Relaxed structures from a DFT study of the recoil ejection of CuS from the surface of initially bare Cu(111), then modified (added S: 1.5 per nm²)

They can include metastable forms, forms that only their symmetry keeps from distorting, and reference structures, such as a clean host or a free molecule. Many lattices were held, and may come from another functional. Learned potentials proposed many of the starting structures, and made any amorphous part.

A slab (60 Cu and 1 S atoms), relaxed in r2SCAN with the first 24 atoms held:
61
Lattice="8.7209 0 0 -4.3605 7.5525 0 0 0 23.8" pbc="T T F"
Cu 2.907 0 2
Cu 7.267 0 2
Cu 0.727 1.259 2
Cu 5.087 1.259 2
Cu -1.454 2.518 2
Cu 2.907 2.518 2
Cu 0.727 3.776 2
Cu 5.087 3.776 2
Cu -1.454 5.035 2
Cu 2.907 5.035 2
Cu -3.634 6.294 2
Cu 0.727 6.294 2
Cu 1.454 0 4.056
Cu 5.814 0 4.056
Cu -0.727 1.259 4.056
Cu 3.634 1.259 4.056
Cu 1.453 2.518 4.056
Cu 5.814 2.518 4.056
Cu -0.727 3.776 4.056
Cu 3.634 3.776 4.056
Cu -2.907 5.035 4.056
Cu 1.453 5.035 4.056
Cu -0.727 6.294 4.056
Cu 3.634 6.294 4.056
Cu 0.003 0.005 6.128
Cu 2.179 1.26 6.129
Cu 6.541 1.26 6.129
Cu 0.001 2.517 6.129
Cu 4.354 2.519 6.126
Cu 2.179 3.774 6.136
Cu 6.534 3.776 6.13
Cu 0.005 5.03 6.126
Cu 4.357 5.031 6.127
Cu -2.179 6.294 6.129
Cu 2.179 6.289 6.127
Cu 0.003 7.547 6.13
Cu 2.908 0.01 8.179
Cu 0.734 1.272 8.211
Cu 5.082 1.265 8.167
Cu -1.445 2.523 8.179
Cu 2.901 2.526 8.213
Cu 0.737 3.775 8.213
Cu 5.071 3.774 8.211
Cu -1.446 5.033 8.167
Cu 2.901 5.025 8.21
Cu 0.733 6.278 8.211
Cu 5.083 6.286 8.157
Cu 2.903 7.545 8.157
Cu 5.808 0.015 10.211
Cu 3.64 1.247 10.217
Cu 7.974 1.242 10.211
Cu 5.827 2.508 10.215
Cu -0.74 3.776 10.217
Cu -2.891 5.037 10.211
Cu -0.742 6.301 10.215
Cu 3.639 6.303 10.211
Cu -2.911 7.527 10.211
Cu 1.413 2.448 10.311
Cu 3.708 3.772 10.318
Cu 1.413 5.097 10.318
S 2.177 3.772 11.915
